First-principles data

compound, symmetry, system, theory, remark, result
tetragonal bismuth oxyiodide, -, -, rVV10, doubtful, direction-averaged hole mass mh (harmonic mean) 0.636 m_0
La3RhPd2Ga3, "P-62m, no. 189", -, OFR2, doubtful: it includes the strain energy of another functional's geometry, formation energy per atom -0.85 eV per atom
Ti4VN4, "I4/m, no. 87", -, PET-OMat-S (machine-learned potential), without LO-TO splitting, highest optical phonon frequency at Γ 645 cm-1
C4F6, "R-3m, no. 166", under 1.5 GPa pressure, r2SCAN+D3(BJ), doubtful, electron band mass 4.97 m_0